{"formula": "MnNi5Si", "sg": "P4/mmm", "xc": "r2SCAN", "width of the hyperbolic region [eV]": 0.00, "absorptive part ε2 of the interband dielectric function averaged from 800 to 2500 nm": 31}